DFT results

BeZn3S4 (space group P3m1), -2% biaxial strain in the (11-20) plane by PBEsol+D3 -> hole effective mass (harmonic mean over directions) 0.511 m_0
C1 N3 V4 (space group No. 156), -0.75% uniaxial strain parallel to [11-20] by DFT (PBE) -> mean atomic volume 11 Å³/atom
rutile TaO2 (space group P42/mnm) by DFT-LDA -> density of states within about 0.2 eV of the Fermi energy 0.404 states/eV per atom
ordered Sc₀.₇₅In₀.₂₅N (space group No. 166) by LAK -> theoretical Eg 1.3 eV
In4 S1 Se1 Te2 (space group No. 156) by HSE06@PBE -> theoretical direct gap Eg,dir 0.328 eV
Ag1 K5 Te3 (space group No. 189) by DFT-LDA (remark: doubtful: it includes the strain energy of another functional's geometry) -> E_f -0.8 eV/atom
cadmium metaarsenate (CdAs₂O₆) (space group No. 162) by DFT (PBEsol) -> G_Hill 64.32 GPa, Young's modulus E in the Hill approximation 168.1 GPa, elastic stiffness c11 325.0 GPa, elastic stiffness c12 143.3 GPa, elastic stiffness c13 75.36 GPa
Ag1 Co1 Zn2 (space group No. 123), -0.5% isotropic strain within the (001) plane by PET-MAD-S 1.6 (machine-learned potential) -> mean atomic volume 13 Å³/atom
B2 N1 P1 (space group No. 8), +2.4% uniaxial strain parallel to [001] by GFN1-xTB (tight binding) -> strain energy 6.853 meV/atom, uniaxial stress σ (positive in tension) 9.512 GPa
ordered Ge₀.₂₅Si₀.₇₅O₂ (space group No. 71), ε_biax = +3% in the (010) plane, all other strains zero by DFT (r2SCAN) -> frequency of the lowest Γ-point optical mode (negative values denote imaginary frequencies) 183.7 cm-1
B2 CoGa (space group No. 221) by RPBE (remark: doubtful: it includes the strain energy of another functional's geometry) -> E_f -0.2 eV/atom [experiment: formation enthalpy -71 kJ/mol (B2)]
2H-niobium disulphide, external pressure of 8 GPa by rev-vdW-DF2 -> density of states within about 0.2 eV of the Fermi energy 0.847 states/eV per atom
Ba1 Cr1 Sb2 (space group No. 139), -1.6% uniaxial strain parallel to [001] by DFT (PBEsol) -> cell length a 4.348 Å, lattice parameter c 24.24 Å, mass per unit volume 6.273 g/cm³, mean nearest-neighbour distance 2.987 Å, shortest Sb–X distance (X in the first shell) 2.692 Å, first-shell Sb bond distance (max.) 3.075 Å
Mg3AsH3 (space group Pm-3m) by DFT (PBE) -> mean atomic volume 17 Å³/atom
O5 S1 Ti1 (space group No. 62), ε_biax = +1.6% in the (001) plane, all other strains zero by DFT (PBEsol) (remark: doubtful) -> hole effective mass (harmonic mean over directions) 1.712 m_0
Al2 Bi1 La1 O6 (space group No. 44) by DFT (PBE) (remark: doubtful) -> hole effective mass (harmonic mean over directions) 2.401 m_0